First-principles data

At the r2SCAN with HSE06 band edges level, a palladium vacancy in monoclinic palladium sulfate (PdSO<sub>4</sub>) in C2/c, monoclinic (remark: further charges may be stable) shows a ZPL position for electron capture by a center of charge -1 of 1.02 eV, a relaxation energy for electron capture in charge state -1 of 0.67 eV, an average vibrational quantum for electron capture by a centre of charge -1 of 56 meV and a classical energy barrier to non-radiative electron capture by the defect in charge state -1 of 0.05 eV. According to r2SCAN, the (111) surface of Mn5GaSe8 in F-43m (ending in Mn over 3 Se) has an electron work function of 5.85 eV. At the HSE06 level, the germanium–vacancy pair (V<sub>Si</sub>–Ge<sub>Si</sub>) in silicon-I (remark: the host may rearrange around Ge_Si–v_Si(-2)) shows a net magnetic moment of the defect with charge -2 of 0 μ_B. At the r2SCAN with HSE06 band edges level, an oxygen vacancy in spinel zinc indate in Fd-3m, cubic (remark: further charges may be stable) shows a double donor level (2+/1+) above E<sub>v</sub> of 2.23 eV, a double donor level (2+/1+) below E<sub>c</sub> of 0.72 eV, a donor level (1+/0) above E<sub>v</sub> of 2.55 eV and a donor level (1+/0) below E<sub>c</sub> of 0.40 eV. According to r2SCAN with HSE06 band edges, a rubidium vacancy in tetragonal rubidium niobate (RbNbO<sub>3</sub>) in P4mm, tetragonal (at the chemical potential limit most favorable to the defect) (remark: further charges may be stable) has a formation energy for E<sub>F</sub> in the middle of the band gap of 0.83 eV. At the r2SCAN level, a (100) slab of orthorhombic ZnBe<sub>2</sub>S<sub>3</sub> in Fdd2, orthorhombic (S termination above ZnBe<sub>2</sub>S, from the bulk band edges) shows an ionization potential (IP) of 6.53 eV. According to r2SCAN, dilute-limit Bi incorporation in tetragonal titanium trialuminide (TiAl<sub>3</sub>) in I4/mmm, tetragonal (remark: it replaces Al) has an E<sub>sol</sub> at the solubility limit of 1.19 eV and a ΔV of 11.1 Å³ per solute atom. According to r2SCAN+rVV10 with HSE06 band edges, a zirconium-for-hafnium substitution in CdI2-type hafnium disulfide (at the chemical potential limit most favorable to the defect) has a defect formation energy at the valence band maximum (q = 0) of 0.04 eV.